gaseous Ru(NH2), name: amidoruthenium | binary-encounter-Bethe (BEB) theory on Hartree-Fock orbitals with an ωB97M-V threshold (remark: not checked against measurements; Hartree-Fock's electronic state may differ from DFT's) | total electron-impact ionization cross section at 8 eV 0.151 Å² | total electron-impact ionization cross section at 10 eV 0.816 Å² | total electron-impact ionization cross section at 12 eV 1.71 Å² | total electron-impact ionization cross section at 15 eV 3.12 Å² | total electron-impact ionization cross section at 20 eV 5.18 Å² | total electron-impact ionization cross section at 30 eV 7.65 Å²